DFT results

When MgV4S8 (magnesium vanadium sulfide) in F-43m is calculated with optPBE-vdW, the largest local spin magnetic moment μ_spin is 1.446 μB.

We ran DFT-PBEsol on Rh4Co5 in I4/mmm and found that its a-axis length is 7.654 Å, its unit-cell edge length c is 3.662 Å, its theoretical density is 10.94 g cm⁻³, its ⟨dNN⟩ is 2.482 Å and its minimum nearest-neighbour distance is 2.478 Å.

When a neutral Ag interstitial in Ca2AgN in Cmcm (32-atom cell, from the pure elements) is calculated with r2SCAN+SOC (remark: doubtful: it includes the strain energy of another functional's geometry), the formation enthalpy is 0.42 eV.

We ran DFT-PBEsol on neutral nitrogen in an interstitial position in CaAu2Zn5 intermetallic in Immm (24-atom supercell) and found that its largest displacement magnitude among host-lattice atoms is 0.412 Å.

When gold incorporated on the palladium sublattice in NbPdSi (niobium palladium silicide) in Pnma (1 of 8 replaced) is calculated with DFT-r2SCAN, the a-axis length is 6.477 Å, the b-axis lattice constant is 3.753 Å, the unit-cell edge length c is 7.495 Å, the average nearest-neighbor distance at the 4-coordinate dopant site is 2.498 Å and the lattice volume change on a per-atom basis is 0.830 %.

When the (110) surface plane of Mn2FeGa intermetallic in Fm-3m (8.2 Å thin film) is calculated with DFT-PBEsol, the theoretical band gap is 0.00 eV.

When the (101) surface plane of Nb5Ir4Pd intermetallic in P4/mmm (5.6 Å thin film) is calculated with DFT-PBEsol, the density of states N(E) averaged over approximately EF ± 0.2 eV is 1.215 states/eV per atom.

When a neutral missing germanium atom in HfGe3Si2N8 in R3m (relative to the pure elements, supercell of 28 atoms) is calculated with DFT-r2SCAN, the formation enthalpy is 4.34 eV.

When a neutral Ge-on-Sn antisite (site 2 of 3) in Sn3Ge2 in I-4m2 (30-atom cell) is calculated with DFT-r2SCAN, the average nearest-neighbor outward relaxation at the defect site is -0.132 Å and the largest displacement magnitude among host-lattice atoms is 0.140 Å.

When LaCu2P2 (lanthanum copper phosphide) in I4/mmm is calculated with HISS, the theoretical band gap is 0.00 eV.

We ran rVV10 on bromine incorporated on the selenium sublattice (site 1 of 5) in Sn3GeS3Se5 in Pm (1 of 10 replaced) and found that its theoretical E_gap (HOMO-LUMO) is 0.000 eV.

We ran DFT-r2SCAN on Si2SO3 in C2 and found that its B0 is 32 GPa.

When PtPdV6Si3Ge in Pm is calculated with HISS, the theoretical band gap is 0.00 eV.

When the (10-10) surface plane of Mg3Y3CuGe2 (magnesium yttrium copper germanide) in P-62m (18.6 Å thin film) is calculated with DFT-PBEsol, the E_surf is 1.35 J m⁻².

When titanium incorporated on the zirconium sublattice (8-fold site) in Zr5MnSb3 (zirconium manganese antimonide) in P63/mcm (1 of 20 replaced) is calculated with DFT-HSE06, the density of states N(E) averaged over approximately EF ± 0.4 eV is 0.516 states/eV per atom, the degree of spin polarisation around EF is -5.52 % and the largest local spin magnetic moment μ_spin is 4.245 μB.

We ran DFT-r2SCAN on a neutral missing zinc atom (4-fold site) in RbZn4P3 (rubidium zinc phosphide) in R-3m (32-atom supercell) and found that its theoretical largest spacing between adjacent energy levels near the Fermi level is 0.783 eV and its theoretical E_gap (HOMO-LUMO) is 0.000 eV.